Within rev-vdW-DF2, SrCaBi2O6 [R3] is found to have a calculated Eg of 1.73 eV.